The reaction Al* + CH3OH(g) → Al(OCH3)* + H* (on O) at a top Al atom (originally bonded to 3 O) on clean (0001) facet of α-Al2O3 (1.37 nm² cell) was studied in ωB97M-V//r2SCAN+rVV10 (remark: not checked against measurements), where its energy of reaction for ligand uptake equals -1.75 eV.